DFT results

According to PBEsol, a coherent, periodic multilayer of rock-salt-type MgO and ZnO with layers parallel to (110) (1:1 cation layers per repeat, no external stress) (remark: not checked against measurements) has a formation energy from 0.5 MgO (rock salt) + 0.5 ZnO (wurtzite) of 95.8 meV per formula unit.